Simulation summary

PET-OMat-S (machine-learned potential) predicts that orthorhombic Al2Ga2PAs3 [Pmm2] has an arithmetic mean of the Voigt and Reuss shear moduli of 41.15 GPa, a Hill-averaged Young's modulus of 102.5 GPa, a VRH Poisson's ratio of 0.245, a theoretical Vickers hardness (H_v, empirical model) of 6.214 GPa, a v_L (polycrystal) of 5.473 km/s and a shear sound speed (polycrystalline) of 3.181 km/s.
PET-MAD-S 1.6 (machine-learned potential) gives monoclinic AuNa5Br4 [C2/m] an arithmetic mean of the Voigt and Reuss shear moduli of 11.85 GPa, a Hill-averaged Young's modulus of 30.00 GPa, a maximum zone-centre vibrational frequency of the computational cell of 176.6 cm-1, a VRH Poisson's ratio of 0.266, a v_L (polycrystal) of 3.055 km/s and a shear sound speed (polycrystalline) of 1.725 km/s.
MACE-MPA-0 (machine-learned potential) predicts that trigonal Ga2Cu2LaMg [P-3m1] has an arithmetic mean of the Voigt and Reuss shear moduli of 34.08 GPa, a Hill-averaged Young's modulus of 86.68 GPa, a stiffness matrix element C11 of 127.5 GPa, a stiffness matrix element C12 of 45.99 GPa, a stiffness matrix element C13 of 34.20 GPa and a stiffness matrix element C33 of 94.67 GPa.
PET-OMAD-S (machine-learned potential) gives trigonal Zr6N6Te2S [P-31m] an arithmetic mean of the Voigt and Reuss shear moduli of 74.01 GPa, a Hill-averaged Young's modulus of 189.6 GPa, a maximum zone-centre vibrational frequency of the computational cell of 637.3 cm-1, a VRH Poisson's ratio of 0.281, a v_L (polycrystal) of 6.133 km/s and a shear sound speed (polycrystalline) of 3.384 km/s.
EAM (force field) predicts that Ni5Pt4 [I4/mmm] has an arithmetic mean of the Voigt and Reuss shear moduli of 56.55 GPa, a Hill-averaged Young's modulus of 155.4 GPa, a stiffness matrix element C11 of 300.9 GPa, a stiffness matrix element C12 of 127.5 GPa, a stiffness matrix element C13 of 181.9 GPa and a stiffness matrix element C33 of 260.9 GPa.
SevenNet-l3i5 (machine-learned potential) predicts that monoclinic Co4Fe2MnTaAs4 [Pm] has an arithmetic mean of the Voigt and Reuss shear moduli of 51.56 GPa, a Hill-averaged Young's modulus of 137.1 GPa, a maximum zone-centre vibrational frequency of the computational cell of 313.8 cm-1, a ΔE_mix vs. Pmc21 MnFeCo2As2 and Pmc21 TaFeCo2As2 of -16.66 meV per atom, a VRH Poisson's ratio of 0.330 and a v_L (polycrystal) of 4.606 km/s.
PET-MAD-S 1.6 (machine-learned potential) gives orthorhombic Ti5Sb [Cmmm] an arithmetic mean of the Voigt and Reuss shear moduli of 39.88 GPa, a Hill-averaged Young's modulus of 106.2 GPa, a VRH Poisson's ratio of 0.332, a v_L (polycrystal) of 5.311 km/s, a shear sound speed (polycrystalline) of 2.664 km/s and a Θ_D (elastic) of 340.8 K.
vdW-DF3-opt2 predicts that Ca3SnSe4 [Pm-3m] has an arithmetic mean of the Voigt and Reuss shear moduli of 32.29 GPa, a Hill-averaged Young's modulus of 80.53 GPa, a maximum zone-centre vibrational frequency of the computational cell of 189.4 cm-1, a VRH Poisson's ratio of 0.247, a v_L (polycrystal) of 4.649 km/s and a shear sound speed (polycrystalline) of 2.695 km/s.
DFT-PBEsol gives orthorhombic Al3Cu2NiZrSc2 [Amm2] (remark: doubtful) an arithmetic mean of the Voigt and Reuss shear moduli of 56.63 GPa, a Hill-averaged Young's modulus of 146.6 GPa, a VRH Poisson's ratio of 0.294, a v_L (polycrystal) of 6.122 km/s, a shear sound speed (polycrystalline) of 3.307 km/s and a Θ_D (elastic) of 436.5 K.
DFT-PBEsol gives Zn3Al2Se6 [R3] an arithmetic mean of the Voigt and Reuss shear moduli of 24.25 GPa, a Hill-averaged Young's modulus of 61.58 GPa, a stiffness matrix element C11 of 74.06 GPa and a stiffness matrix element C12 of 29.63 GPa.
SevenNet-0 (machine-learned potential) predicts that orthorhombic Ti3NSe [Cmcm] has an arithmetic mean of the Voigt and Reuss shear moduli of 49.70 GPa, a Hill-averaged Young's modulus of 130.1 GPa, a VRH Poisson's ratio of 0.309, a v_L (polycrystal) of 5.617 km/s, a shear sound speed (polycrystalline) of 2.955 km/s and a Θ_D (elastic) of 410.1 K.
PET-OMat-S (machine-learned potential) predicts that monoclinic Al3Ga2AsSb4 [Cm] has an arithmetic mean of the Voigt and Reuss shear moduli of 29.98 GPa, a Hill-averaged Young's modulus of 74.61 GPa, a VRH Poisson's ratio of 0.244, a theoretical Vickers hardness (H_v, empirical model) of 4.526 GPa, a v_L (polycrystal) of 4.433 km/s and a shear sound speed (polycrystalline) of 2.578 km/s.
PET-OMat-S (machine-learned potential) predicts that cubic RhMnTe [F-43m] has an arithmetic mean of the Voigt and Reuss shear moduli of 32.60 GPa, a Hill-averaged Young's modulus of 88.72 GPa, a stiffness matrix element C11 of 144.0 GPa, a stiffness matrix element C12 of 87.30 GPa, a stiffness matrix element C44 of 35.79 GPa and a VRH Poisson's ratio of 0.361.
DFT-PBEsol predicts that ScIn2GaO6 [R3] has an arithmetic mean of the Voigt and Reuss shear moduli of 70.13 GPa, a Hill-averaged Young's modulus of 186.2 GPa, a stiffness matrix element C11 of 304.5 GPa, a stiffness matrix element C12 of 161.5 GPa, a stiffness matrix element C13 of 119.2 GPa and a stiffness matrix element C33 of 239.8 GPa.
PET-OMAD-S+D3(BJ) (machine-learned potential) gives monoclinic GaAl4InSe5S [Cm] an arithmetic mean of the Voigt and Reuss shear moduli of 20.18 GPa, a Hill-averaged Young's modulus of 51.32 GPa, a maximum zone-centre vibrational frequency of the computational cell of 449.8 cm-1, a ΔE_mix vs. Cm InGa5Se5S and Cm InAl5Se5S of -8.552 meV per atom and a VRH Poisson's ratio of 0.271.
MACE-MPA-0 (machine-learned potential) gives monoclinic CoAsP [P2_1/c] an arithmetic mean of the Voigt and Reuss shear moduli of 98.56 GPa, a Hill-averaged Young's modulus of 245.7 GPa, a maximum zone-centre vibrational frequency of the computational cell of 403.9 cm-1, a VRH Poisson's ratio of 0.247, a v_L (polycrystal) of 6.798 km/s and a shear sound speed (polycrystalline) of 3.942 km/s.
DFT-PBEsol predicts that rhombohedral Sn2Pb3Se4Te [R3m] has an arithmetic mean of the Voigt and Reuss shear moduli of 30.19 GPa, a Hill-averaged Young's modulus of 75.88 GPa, a stiffness matrix element C11 of 90.56 GPa, a stiffness matrix element C12 of 25.17 GPa, a stiffness matrix element C13 of 40.41 GPa and a stiffness matrix element C33 of 74.62 GPa.
PET-OMAD-S+D3(BJ) (machine-learned potential) gives monoclinic In2Zn5Te6Se2 [Cm] an arithmetic mean of the Voigt and Reuss shear moduli of 20.42 GPa, a Hill-averaged Young's modulus of 53.10 GPa, a maximum zone-centre vibrational frequency of the computational cell of 229.6 cm-1, a ΔE_mix vs. I-4m2 Zn5In2Se8 and I-4m2 Zn5In2Te8 of 11.19 meV per atom, a VRH Poisson's ratio of 0.300 and a v_L (polycrystal) of 3.466 km/s.
MACE-MPA-0 (machine-learned potential) gives orthorhombic Bi2Zr6SbO6 [Fmmm] an arithmetic mean of the Voigt and Reuss shear moduli of 44.56 GPa, a Hill-averaged Young's modulus of 116.7 GPa, a maximum zone-centre vibrational frequency of the computational cell of 498.1 cm-1, a ΔE_mix vs. I4/mmm Zr2BiO2 and I4/mmm Zr2SbO2 of 0.516 meV per atom, a VRH Poisson's ratio of 0.309 and a v_L (polycrystal) of 4.471 km/s.
DFT-r2SCAN predicts that orthorhombic Ca2SiSe4 [Cmmm] has an arithmetic mean of the Voigt and Reuss shear moduli of 28.06 GPa, a Hill-averaged Young's modulus of 69.48 GPa, a VRH Poisson's ratio of 0.238, a v_L (polycrystal) of 4.697 km/s, a shear sound speed (polycrystalline) of 2.754 km/s and a Θ_D (elastic) of 302.3 K.
GFN1-xTB (tight binding) predicts that rhombohedral MoTi4C5 [R-3m] has an arithmetic mean of the Voigt and Reuss shear moduli of 127.9 GPa, a Hill-averaged Young's modulus of 324.6 GPa, a stiffness matrix element C11 of 415.3 GPa, a stiffness matrix element C12 of 151.2 GPa, a stiffness matrix element C13 of 151.9 GPa and a stiffness matrix element C33 of 372.8 GPa.
PET-OMAD-S (machine-learned potential) predicts that monoclinic GaAl5N2As4 [Cm] has an arithmetic mean of the Voigt and Reuss shear moduli of 39.01 GPa, a Hill-averaged Young's modulus of 101.2 GPa, a maximum zone-centre vibrational frequency of the computational cell of 614.2 cm-1, a VRH Poisson's ratio of 0.297, a theoretical Vickers hardness (H_v, empirical model) of 5.891 GPa and a v_L (polycrystal) of 5.786 km/s.
PET-OMAD-S (machine-learned potential) predicts that KCl has an arithmetic mean of the Voigt and Reuss shear moduli of 9.80 GPa, a Hill-averaged Young's modulus of 24.86 GPa, a stiffness matrix element C11 of 41.25 GPa, a stiffness matrix element C12 of 6.20 GPa, a stiffness matrix element C44 of 6.51 GPa and a VRH Poisson's ratio of 0.268. In the lab, KCl (Fm-3m) shows a shear modulus of 9.9 GPa (single crystal, geometric mean [C44(C11-C12)/2]^1/2 from single-crystal stiffnesses), a Young's modulus of 24 GPa (single crystal, 298 K, forged), a C11 of 40 GPa (NaCl type, single crystal), a C12 of 7.11 GPa (NaCl type, single crystal, 298 K, adiabatic), a C44 of 6.2 GPa (rock-salt, single crystal, 293 K) and a Poisson's ratio of 0.278 (rock salt, 295 K, Hill average from single-crystal elastic constants, ultrasonic pulse).
PET-OMat-S (machine-learned potential) gives FeNbGe2 [P4/nmm] an arithmetic mean of the Voigt and Reuss shear moduli of 53.80 GPa, a Hill-averaged Young's modulus of 142.0 GPa, a stiffness matrix element C11 of 178.0 GPa, a stiffness matrix element C12 of 149.1 GPa, a stiffness matrix element C13 of 87.24 GPa and a stiffness matrix element C33 of 187.8 GPa.
PET-MAD-S 1.6 (machine-learned potential) gives triclinic Pd8Se7S [P1] an arithmetic mean of the Voigt and Reuss shear moduli of 23.54 GPa, a Hill-averaged Young's modulus of 65.79 GPa, a maximum zone-centre vibrational frequency of the computational cell of 339.8 cm-1, a ΔE_mix vs. P42/m PdSe and P42/m PdS of 2.721 meV per atom, a VRH Poisson's ratio of 0.397 and a v_L (polycrystal) of 4.256 km/s.
rev-vdW-DF2 gives W2S3Te [R3m] an arithmetic mean of the Voigt and Reuss shear moduli of 38.04 GPa, a Hill-averaged Young's modulus of 92.73 GPa, a stiffness matrix element C11 of 214.5 GPa, a stiffness matrix element C12 of 44.53 GPa, a stiffness matrix element C13 of 14.18 GPa and a stiffness matrix element C33 of 48.53 GPa.
SevenNet-0 (machine-learned potential) predicts that Sr4ZnCdGe4O2S12 [P-4] has an arithmetic mean of the Voigt and Reuss shear moduli of 16.81 GPa, a Hill-averaged Young's modulus of 44.04 GPa, a maximum zone-centre vibrational frequency of the computational cell of 600.9 cm-1, a ΔE_mix vs. P-421m Sr2ZnGe2OS6 and P-421m Sr2CdGe2OS6 of 1.013 meV per atom, a VRH Poisson's ratio of 0.310 and a v_L (polycrystal) of 4.167 km/s.
DFT-PBEsol gives Zr2Si2TeSe [P4mm] an arithmetic mean of the Voigt and Reuss shear moduli of 67.79 GPa, a Hill-averaged Young's modulus of 163.0 GPa, a stiffness matrix element C11 of 221.7 GPa, a stiffness matrix element C12 of 56.94 GPa, a stiffness matrix element C13 of 62.20 GPa and a stiffness matrix element C33 of 90.28 GPa.
SevenNet-0 (machine-learned potential) predicts that tetragonal Cu8CaAs4 [I4/m] has an arithmetic mean of the Voigt and Reuss shear moduli of 13.70 GPa, a Hill-averaged Young's modulus of 38.43 GPa, a stiffness matrix element C11 of 76.35 GPa, a stiffness matrix element C12 of 60.46 GPa, a stiffness matrix element C13 of 54.14 GPa and a stiffness matrix element C33 of 100.5 GPa.
PET-MAD-S 1.6 (machine-learned potential) gives Sn4Ge6SiC [Cm] an arithmetic mean of the Voigt and Reuss shear moduli of 37.26 GPa, a Hill-averaged Young's modulus of 93.31 GPa, a maximum zone-centre vibrational frequency of the computational cell of 558.0 cm-1, a ΔE_mix vs. Imm2 Sn2Ge3C and Imm2 Sn2Ge3Si of 4.154 meV per atom, a VRH Poisson's ratio of 0.252 and a v_L (polycrystal) of 4.525 km/s.
MACE-MPA-0 (machine-learned potential) predicts that Au2Cu8Ge [C2/m] has an arithmetic mean of the Voigt and Reuss shear moduli of 28.17 GPa, a Hill-averaged Young's modulus of 78.07 GPa, a VRH Poisson's ratio of 0.385, a v_L (polycrystal) of 3.828 km/s, a shear sound speed (polycrystalline) of 1.653 km/s and a Θ_D (elastic) of 229.2 K.
MACE-MPA-0 (machine-learned potential) predicts that Ca3Pt2Au [Cmmm] has an arithmetic mean of the Voigt and Reuss shear moduli of 24.90 GPa, a Hill-averaged Young's modulus of 66.13 GPa, a VRH Poisson's ratio of 0.328, a v_L (polycrystal) of 3.312 km/s, a shear sound speed (polycrystalline) of 1.675 km/s and a Θ_D (elastic) of 199.3 K.